initially bare Si(100), with buckled dimers (p(2×2)), after adsorbing 13.5 I per nm² (1.18 nm² cell) was studied in rev-vdW-DF2//r2SCAN+rVV10 (remark: a rebuilt layer, which a real surface needn't reach; r2SCAN+rVV10 missed its lab check on level shifts), where its shift of the vacuum level from the unmodified surface (against the potential deep in the slab) equals 0.60 eV. Within HSE06, an extra O atom at the dangling bond of a C atom bound to three Si atoms near the interface of SiO2 on the (0001) and (000-1) faces of 4H-SiC (at a depth of 0.9 Å in 4H-SiC, measured from interface 2 between its C face (000-1) and SiO2) (remark: one site in one model; the site was built around H, so may be tight; a lower structure may be missing; not checked against measurements) is found to have a passivation reaction energy (negative if exothermic) exchanging atoms with O2 molecules (Fermi level at mid-gap of 4H-SiC) of -1.05 eV and a passivation reaction energy (negative if exothermic) from H2O, releasing H2 (Fermi level at mid-gap of 4H-SiC) of 1.57 eV. Within PBEsol on HSE06 geometries, a vacancy–H defect pair (V_{P}–H_{i}) in cubic indium monophosphide (F-43m, no. 216) (charge +1, spin 1/2, about Cs symmetry, nucleus: P with 4 In at 2.56 Å, 6.54 Å from the atom with the most spin) (remark: this charge is never the stable one) is found to have a net spin on the atom (in its Voronoi cell) of 0.015 electrons. Within r2SCAN ΔSCF on HSE06 geometries, an O atom (bonded to 2 Si at 1.62 to 1.64 Å with an angle of 140°; 4.1 Å from the defect's centre; 0.6 Å into the amorphous SiO2 from the interface) at a Si vacancy with added H (charge -1; 3.0 Å into the Si from the interface) in a stack of SiO2 on Si(001) (model 3) (remark: atoms' shifts narrowly missed their lab check; one small model of the interface; atoms move off their sites) is found to have a core-level O 1s binding-energy shift (relative to the same atom without the defect) of -0.39 eV. Within r2SCAN-D4//ωB97X-D3(BJ), gas-phase protolytic ligand exchange between Ti(CH3)Cl3 and HN(CH3)2 forming Ti(N(CH3)2)(CH3)Cl2 and HCl (remark: the same calculation in ωB97M-V missed its lab check on transition metals' reaction enthalpies) is found to have a reaction enthalpy at 298 K of 49.6 kJ/mol. Al(CH3)2Cl* → Al(CH3)2* + Cl* on Al/Ni-terminated NiAl(110) with 3.2 preadsorbed CH2CHCH2 per nm² (0.94 nm² surface supercell) was studied in harmonic transition-state theory on RPBE//rev-vdW-DF2 (remark: the saddle has no imaginary mode on a rigid slab; may be too fast, as any rise to the separated fragments isn't counted; the reactant is unbound in this method, so this means little), where its log10 of the forward rate constant in s⁻¹ (200 °C) equals 5.4, its log10 of the forward rate constant in s⁻¹ (300 °C) equals 6.7 and its log10 of the forward rate constant in s⁻¹ (400 °C) equals 7.6. Within r2SCAN+rVV10 on rescaled r2SCAN geometries, He trapped at a vacancy of Ta in Ta2N (P-31m) (remark: not checked against measurements) is found to have a log10 of the vacancies per host atom needed to trap half of the He (100 °C) of -50.8, a log10 of the vacancies per host atom needed to trap half of the He (400 °C) of -28.2 and a log10 of the vacancies per host atom needed to trap half of the He (800 °C) of -17.7. Within HSE06, a C–C defect pair (C_{N}–C_{N}) in sinoite (disilicon dinitride oxide) (charge 0, spin 1, about C1 symmetry, nucleus: N with 3 Si at 1.72 to 1.73 Å, 2.83 Å from the atom with the most spin) is found to have a net p spin on the atom (in its PAW sphere) of 0.020 electrons.